Calculated properties

Formula  Symmetry  System  Theory  Remark  Result  measured
body-centered cubic vanadium metal  -  (311) facet, 5.0 Å slab  PBEsol  doubtful: it includes the strain energy of another functional's geometry  surface energy 3.21 J/m²  V (bcc, Im-3m): mean surface energy 2.5 J/m²
SiP  C2/m  sheet, 3 layers  rVV10  -  electron affinity 4.18 eV  -
r-BN  R3m  sheet, 1 layer  r2SCAN+rVV10  doubtful: it includes the strain energy of another functional's geometry  formation energy -1.39 eV per atom  -
WCr2Si6  C222  (001) surface, 19.2 Å film  r2SCAN  doubtful  work function 4.14 eV  -
SiGe  Cmc21, #36  neutral germanium on the silicon site (Ge_Si), Ge-rich chemical potentials, 32 atoms per supercell, biaxial ε∥ = +2.4% in (10-10)  rSCAN  doubtful: it includes the strain energy of another functional's geometry  formation energy 0.02 eV  -
Pd2Si  I4/mmm  Cd substituting for Pd, under +1.5% of biaxial strain in the (001) plane, 1 in 16  MS2  -  density of states within about 0.4 eV of the Fermi level 0.471 states/eV per atom  -
Fe2C  Pnnm  (001) surface, 7.0 Å film  PBEsol  -  magnetic moment 1.15 μB per atom  -
TaVRu2  P4/mmm  (110) surface, 4.1 Å film  r2SCAN  -  mean distance to the nearest neighbour 2.537 Å; distance between the film's outermost nuclei 2.118 Å; shortest distance between two atoms 2.497 Å  -
CoAuGe2  Pmn21, #31  (100) facet, 3.6 Å slab  MACE-MPA-0 (machine-learned potential)  -  surface energy 0.72 J/m²  -
NaLiTaNbO6  R3, #146  -  PBE  -  elastic constant C33 181.1 GPa; elastic constant C44 37.38 GPa; highest zone-centre vibration of the computed cell 889.6 cm⁻¹; energy of mixing from NaLiTa2O6 and NaLiNb2O6 in the R3 structure 2.883 meV/atom; Poisson's ratio (Hill average) 0.255; longitudinal speed of sound in a polycrystal 5.309 km/s  -
alpha-elemental tin  Fd-3m, #227  boron at a substitutional site (B_Sn), site fraction 1/32  r2SCAN  -  lattice constant a 6.474 Å; mean distance from the doped site to its 4 nearest neighbours 2.346 Å; change in volume per atom -4.196 %  -
W2MoCrN4  Cm  -  PBEsol  -  magnetic moment 0.16 μB per atom  -